r2SCAN gives Cu on Al's site paired with one Al vacancy in Cu3Al (Pmmn) (with the a axis shorter than b) (remark: this method missed its lab check on diffusion in compounds; its lowest form is Cu vacancy plus 2 × Cu on Al's site) a diffusion barrier along [010] with the lowest metastable state along the pathway as the energy zero of 0.85 eV and a transition-state energy for migration along the b axis, referenced to the unreconstructed defect of 0.80 eV.